## Mg2RhGa (space group P6_3/mmc, #194)
DFT (r2SCAN) results
energy width ΔE of the hyperbolic window: 0.09 eV
absorptive part ε_2 of the interband dielectric function averaged from 800 to 2500 nm: 20

## ScRh2Si3 (space group I4/mmm, #139)
DFT (r2SCAN) results
energy width ΔE of the hyperbolic window: 0.00 eV
absorptive part ε_2 of the interband dielectric function averaged from 800 to 2500 nm: 37

## Mg2InBi2 (space group P4/mbm, #127)
r2SCAN+rVV10 results
energy width ΔE of the hyperbolic window: 0.00 eV
absorptive part ε_2 of the interband dielectric function averaged from 800 to 2500 nm: 33

## SrMgPt (space group P4/nmm, #129)
DFT (r2SCAN) results
energy width ΔE of the hyperbolic window: 0.00 eV
absorptive part ε_2 of the interband dielectric function averaged from 800 to 2500 nm: 30

## SrScMg2 (space group P4/mmm, #123)
DFT (r2SCAN) results
energy width ΔE of the hyperbolic window: 0.00 eV
absorptive part ε_2 of the interband dielectric function averaged from 800 to 2500 nm: 27

## Ti3GeO (space group Cmcm, #63)
DFT (r2SCAN) results
energy width ΔE of the hyperbolic window: 0.00 eV
absorptive part ε_2 of the interband dielectric function averaged from 800 to 2500 nm: 39

## La5RuZn2 (space group Pbam, #55)
DFT (r2SCAN) results
energy width ΔE of the hyperbolic window: 0.00 eV
absorptive part ε_2 of the interband dielectric function averaged from 800 to 2500 nm: 44

## Mg4Cu2Ga3 (space group C2/m, #12)
DFT (r2SCAN) results
energy width ΔE of the hyperbolic window: 0.00 eV
absorptive part ε_2 of the interband dielectric function averaged from 800 to 2500 nm: 49